First-principles data

Rh0.25Hf0.75Sn (P213), random alloy | r2SCAN | E_mix 30.3 meV per atom | interaction parameter Ω 0.323 eV per shared site | density 10.89 g/cc | relative excess volume V^E/V_Vegard 0.9 %
Ti0.25Hf0.75P2 (Pnma), random mixed crystal | r2SCAN | E_mix 15.5 meV per atom | interaction parameter Ω 0.249 eV per shared site | density 7.23 g/cc | relative excess volume V^E/V_Vegard 0.4 %
As2S2.25O0.75 (P2_1/c), random mixed crystal | r2SCAN+rVV10 (remark: The cell didn't keep the structure that is given, since its atoms lie 0.36 Å (rms) from their sites, so its values are those of a distorted form) | E_mix 60.1 meV per atom | interaction parameter Ω 0.534 eV per shared site | density 3.24 g/cc | relative excess volume V^E/V_Vegard 11.0 %
V0.222Cr0.778Si2 (P6_222), random mixed crystal | r2SCAN | E_mix 9.0 meV per atom | interaction parameter Ω 0.156 eV per shared site | net magnetic spin moment μ_spin 0.07 μB per atom | density 5.06 g/cc | relative excess volume V^E/V_Vegard 0.2 %
Ge0.867Cd0.133Te (R3m), random mixed crystal | r2SCAN+rVV10 (remark: The semilocal gap was 0.05 eV narrower at other k-points than at the end members' valleys, so the gap is too wide by about that) | E_mix 4.7 meV per atom | interaction parameter Ω 0.082 eV per shared site | density 6.26 g/cc | relative excess volume V^E/V_Vegard 0.1 %
RuSi0.5Zr0.5 (Pm-3m), random mixed crystal | r2SCAN | E_mix 2.7 meV per atom | interaction parameter Ω 0.021 eV per shared site | density 8.99 g/cc | relative excess volume V^E/V_Vegard 1.0 %
Ru0.733Sc0.267Al (Pm-3m), random mixed crystal | r2SCAN | E_mix 5.1 meV per atom | interaction parameter Ω 0.052 eV per shared site | density 6.43 g/cc | relative excess volume V^E/V_Vegard -0.6 %
ZrGe0.25Si0.75 (Pnma), random mixed crystal | r2SCAN | E_mix 4.5 meV per atom | interaction parameter Ω 0.048 eV per shared site | density 6.04 g/cc | relative excess volume V^E/V_Vegard 0.0 %